1. an isolated pair of neutral S and Fe atoms, lowest electronic state found, relative to the separate atoms: scalar-relativistic CCSD(T) (remark: not checked against measurements) interaction energy ΔE<sub>int</sub> at 0.5 Å 823.0 eV, interaction energy ΔE<sub>int</sub> at 0.6 Å 477.5 eV, interaction energy ΔE<sub>int</sub> at 0.7 Å 279.5 eV, interaction energy ΔE<sub>int</sub> at 0.8 Å 158.8 eV, interaction energy ΔE<sub>int</sub> at 0.9 Å 92.86 eV, interaction energy ΔE<sub>int</sub> at 1 Å 56.73 eV